DFT results

According to DFT (r2SCAN), terbium copper oxide (TbCuO2) in R-3m has a density of 6.79 g cm⁻³ and an energy relative to competing phases of 25 meV atom⁻¹.
According to r2SCAN+U, Co2Mn3O8 in Pmn21 has a density of 5.18 g cm⁻³ and an energy relative to competing phases of -9 meV atom⁻¹. As measured, it has a density of 5.13 g/cm³ (orthorhombic).
According to DFT (r2SCAN), NaNb3O8 (sodium triniobate) in Pmmn has a density of 4.18 g cm⁻³, an energy relative to competing phases of 23 meV atom⁻¹ and a cohesive energy per atom of 6.42 eV atom⁻¹.
At the r2SCAN+rVV10 level, Hf4CO in R-3m shows a density of 13.11 g cm⁻³, an energy relative to competing phases of 188 meV atom⁻¹, a cohesive energy per atom of 7.42 eV atom⁻¹ and a total density of states (TDOS) at EF of 0.76 per eV per atom.
According to DFT (r2SCAN), SrCeO3 (strontium cerate) in R3c has a density of 5.63 g cm⁻³, an energy relative to competing phases of 37 meV atom⁻¹ and a cohesive energy per atom of 6.27 eV atom⁻¹. As measured, SrCeO3 (monoclinic perovskite) has a density of 5.765 g/cm³ (theoretical density).
At the DFT (r2SCAN) level, niobium ruthenium carbide (NbRu3C) in Pm-3m shows a density of 10.36 g cm⁻³, an energy relative to competing phases of 206 meV atom⁻¹, a cohesive energy per atom of 6.64 eV atom⁻¹ and a total density of states (TDOS) at EF of 0.70 per eV per atom.
According to r2SCAN+rVV10, bismuth tin telluride (Bi2Sn2Te5) in P-3m1 has a density of 7.11 g cm⁻³, an energy relative to competing phases of 3 meV atom⁻¹ and a cohesive energy per atom of 3.00 eV atom⁻¹.
According to DFT (r2SCAN), intermetallic Ag5Al3 in C2/m has a density of 7.82 g cm⁻³, an energy relative to competing phases of 19 meV atom⁻¹, a cohesive energy per atom of 3.17 eV atom⁻¹ and a total density of states (TDOS) at EF of 0.24 per eV per atom.
According to DFT (r2SCAN), HoPtGe2 in Immm has a density of 11.00 g cm⁻³, an energy relative to competing phases of 11 meV atom⁻¹ and a total density of states (TDOS) at EF of 0.26 per eV per atom.
According to r2SCAN+U, SrCu3Mn4O12 in Im-3 has a density of 6.02 g cm⁻³, an energy relative to competing phases of 16 meV atom⁻¹ and a total density of states (TDOS) at EF of 0.02 per eV per atom.
At the revTPSS level, intermetallic Nb4NiBi2 in I4/mcm shows a density of 10.39 g cm⁻³ and a total density of states (TDOS) at EF of 0.90 per eV per atom.
According to r2SCAN+rVV10, cesium silver telluride (CsAg3Te2) in C2/m has a density of 6.70 g cm⁻³, an energy relative to competing phases of -22 meV atom⁻¹ and a cohesive energy per atom of 3.03 eV atom⁻¹.
At the DFT (r2SCAN) level, ordered ZrSn0.5Si1.5 in Pmmn shows a density of 5.75 g cm⁻³, an energy relative to competing phases of 187 meV atom⁻¹, a cohesive energy per atom of 5.24 eV atom⁻¹ and a total density of states (TDOS) at EF of 0.23 per eV per atom.
At the OFR2 level, Cr3Si-type V3Pt shows a density of 10.69 g cm⁻³ and a total density of states (TDOS) at EF of 1.63 per eV per atom.
According to r2SCAN+rVV10, Ba4CuGa3 in Pmm2 has a density of 5.19 g cm⁻³, an energy relative to competing phases of 43 meV atom⁻¹, a cohesive energy per atom of 3.11 eV atom⁻¹ and a total density of states (TDOS) at EF of 0.88 per eV per atom.
At the r2SCAN+rVV10 level, As2O5 in P41212 shows a density of 4.49 g cm⁻³, an energy relative to competing phases of -154 meV atom⁻¹ and a cohesive energy per atom of 4.17 eV atom⁻¹. Experiment gives As2O5 (P212121) a cohesive energy of 4.32 eV per atom. Experiment gives As2O5 (phase not stated) a density of 4.32 g/cm³ (amorphous powder).
According to DFT (r2SCAN), AgCd2AlO4 in I-42m has a density of 6.13 g cm⁻³ and an energy relative to competing phases of 93 meV atom⁻¹.
According to DFT (r2SCAN), intermetallic PdGa2 in Fm-3m has a density of 7.87 g cm⁻³, an energy relative to competing phases of 20 meV atom⁻¹, a cohesive energy per atom of 3.70 eV atom⁻¹ and a total density of states (TDOS) at EF of 0.35 per eV per atom.
At the r2SCAN+rVV10 level, lead praseodymium telluride (PbPr3Te2) in Immm shows a density of 7.35 g cm⁻³, an energy relative to competing phases of -7 meV atom⁻¹ and a total density of states (TDOS) at EF of 0.32 per eV per atom.
At the r2SCAN+U level, BaMo2(PO4)3 in R-3c shows a density of 3.96 g cm⁻³, an energy relative to competing phases of 24 meV atom⁻¹ and a total density of states (TDOS) at EF of 0.16 per eV per atom.
At the DFT (r2SCAN) level, Sc3Ge7 in Cmmm shows a density of 5.89 g cm⁻³, an energy relative to competing phases of 82 meV atom⁻¹, a cohesive energy per atom of 4.37 eV atom⁻¹ and a total density of states (TDOS) at EF of 0.32 per eV per atom.
According to DFT (r2SCAN), yttrium rhodium arsenide (YRh3As2) in C2/m has a density of 9.08 g cm⁻³, an energy relative to competing phases of 2 meV atom⁻¹, a cohesive energy per atom of 5.29 eV atom⁻¹ and a total density of states (TDOS) at EF of 0.28 per eV per atom.
At the DFT (r2SCAN) level, Heusler YAu2In in Fm-3m shows a density of 11.82 g cm⁻³, an energy relative to competing phases of -10 meV atom⁻¹, a cohesive energy per atom of 4.12 eV atom⁻¹ and a total density of states (TDOS) at EF of 0.39 per eV per atom.
At the r2SCAN+rVV10 level, erbium yttrium sulfide (Er6YS8) in Fm-3m shows a density of 7.03 g cm⁻³, an energy relative to competing phases of 5 meV atom⁻¹ and a total density of states (TDOS) at EF of 0.30 per eV per atom.
At the DFT (r2SCAN) level, Heusler TiMnCo2 in Fm-3m shows a density of 7.33 g cm⁻³, an energy relative to competing phases of -27 meV atom⁻¹, a cohesive energy per atom of 4.72 eV atom⁻¹ and a total density of states (TDOS) at EF of 0.36 per eV per atom.
According to r2SCAN+rVV10, freieslebenite (AgPbSbS3) has a density of 6.17 g cm⁻³, an energy relative to competing phases of 7 meV atom⁻¹ and a cohesive energy per atom of 3.44 eV atom⁻¹. Experimentally, it has a density of 6.2 g/cm³ (freieslebenite, monoclinic).
At the r2SCAN+rVV10 level, calcium tantalum oxide (Ca4Ta6O19) in I23 shows a density of 6.56 g cm⁻³, an energy relative to competing phases of 127 meV atom⁻¹ and a cohesive energy per atom of 7.09 eV atom⁻¹.
At the r2SCAN+rVV10 level, samarium lead telluride (Sm2PbTe) in I41/amd shows a density of 8.42 g cm⁻³, an energy relative to competing phases of -21 meV atom⁻¹ and a total density of states (TDOS) at EF of 0.17 per eV per atom.
At the DFT (r2SCAN) level, intermetallic Ta2Au in P42/mnm shows a density of 17.64 g cm⁻³, an energy relative to competing phases of 71 meV atom⁻¹, a cohesive energy per atom of 6.52 eV atom⁻¹ and a total density of states (TDOS) at EF of 0.79 per eV per atom.
According to DFT (r2SCAN), Sc2SeO6 in P212121 has a density of 4.41 g cm⁻³, an energy relative to competing phases of 37 meV atom⁻¹ and a cohesive energy per atom of 5.50 eV atom⁻¹.
At the r2SCAN+rVV10 level, InAsSe in Pnma shows a density of 5.56 g cm⁻³, an energy relative to competing phases of 41 meV atom⁻¹ and a cohesive energy per atom of 3.22 eV atom⁻¹.
At the r2SCAN+rVV10 level, Ba4Zr3O10 in I4/mmm shows a density of 6.16 g cm⁻³, an energy relative to competing phases of 0 meV atom⁻¹ and a cohesive energy per atom of 6.83 eV atom⁻¹.